Calculated properties

With DFT-r2SCAN, we obtain for Ca3Ni6RuB2 [R-3m] a heat of formation of -0.26 eV per atom.
With DFT-r2SCAN, we obtain for ZnRuTh₂ [No. 225] a heat of formation of -0.23 eV per atom.
Calculations on VCs₃S₄ [No. 217] with r²SCAN+rVV10 yield a heat of formation of -1.37 eV per atom.
With DFT-r2SCAN, we obtain for SrPbC₂O₆ [No. 160] a heat of formation of -1.95 eV per atom.
With DFT-PBEsol, we obtain for Zr3MoSb2 [P-4m2] a heat of formation of -0.57 eV per atom.
With r²SCAN+rVV10, we obtain for MoTaNaO₆ [No. 8] a heat of formation of -2.50 eV per atom.
With r²SCAN+rVV10, we obtain for Cs2Cu2HfSe4 [C222] a heat of formation of -1.16 eV per atom.
With DFT-r2SCAN, we obtain for CuNa₂P [No. 63] a heat of formation of -0.48 eV per atom.
With r²SCAN+rVV10, we obtain for ScIn4P5S20 [C2] (no spin) a heat of formation of -0.58 eV per atom.
With DFT-r2SCAN, we obtain for W₃TaN [No. 129] a heat of formation of -0.49 eV per atom.
With r²SCAN+rVV10, we obtain for SrMg5SbAs3 [P3m1] a heat of formation of -0.88 eV per atom.
Calculations on GaLu₂TlS₄ [No. 166] with DFT-HSE06 yield a heat of formation of -1.53 eV per atom.